DFT (r2SCAN) predicts that Fe2Ni5 in C2/m has a net magnetization of 1.3 Bohr magnetons per atom.
DFT (LDA) gives Ni3Ag5 in Cmmm a net magnetization of 0.1 Bohr magnetons per atom.
DFT (LDA) predicts that TlCuBiCl6 in C2 has a net magnetization of 0.1 Bohr magnetons per atom.
hybrid DFT (HSE06) gives ScMnGe (001) in I4/mmm (20.1 Å film) (remark: doubtful: the cells may be in different spin or electronic states, so their differences needn't come from the stated change) a net magnetization of 1.1 Bohr magnetons per atom.